Calculated properties

brookite TiO2 (Pbca), (010) surface, 13.8 Å film
functional: MACE-MPA-0 (machine-learned potential)
γ_surf: 0.76 J/m2
measured: TiO2 (brookite, Pbca): mean surface energy 1 J/m² (calorimetry)

MgCdTe₂ (11-20) surface (R3m), 4.6 Å thick film
functional: PBE+D4
remark: doubtful: it includes the strain energy of another functional's geometry
γ_surf: 0.37 J/m2

wurtzite mercury telluride (10-10) surface, 8.0 Å thick film
functional: DFT (PBE)
γ_surf: 0.09 J/m2

β-MoSi2 (P6222), (0001) surface, 11.0 Å film
functional: PW91
remark: doubtful: it includes the strain energy of another functional's geometry
γ_surf: 1.96 J/m2

Zr₃C₂N (10-10) surface (P6₃22), 9.7 Å thick film
functional: PET-OMat-S (machine-learned potential)
γ_surf: 2.28 J/m2

InGaAl2N4 (I-4), (100) surface, 11.5 Å film
functional: DFT-LDA
remark: doubtful: it includes the strain energy of another functional's geometry
γ_surf: 2.83 J/m2

Zn₅SSe₂Te₂ (11-20) surface (R3m), 8.3 Å thick film
functional: SevenNet-0 (machine-learned potential)
γ_surf: 0.22 J/m2

Mg₂Pb (magnesium plumbide) (P-3m1), (10-10)-oriented surface, 8.8 Å thick film
functional: DFT (PBEsol)
γ_surf: 0.64 J/m2